Compound	Space group	System	Theory	Remark	Result
La₂Pt₃NiAl₄	P4̄m2	Ptᵢ⁰, pure-element reservoirs, 30-atom supercell	DFT (LDA)	doubtful: it includes the strain energy of another functional's geometry	formation energy -1.4 eV
ScCo₄Sn₂Ge₄	I4̄2m	(001) surface, 12.4-Å-thick slab	r2SCAN+rVV10	-	surface energy 1.6 J/m²